{"compound": "bromellite (beryllium oxide)", "system": "Ti interstitial", "method": "DD-RSH-CAM", "d_NN(Ti–O) at q = +4 [Å]": 1.81, "d_NN(Ti–Be) at q = -3 [Å]": 1.98, "d_NN(Ti–Be) at q = -4 [Å]": 1.95}